## 1T-HfSe2, freestanding sheet, 5L
r²SCAN+rVV10 results
electron affinity χ: 5.12 eV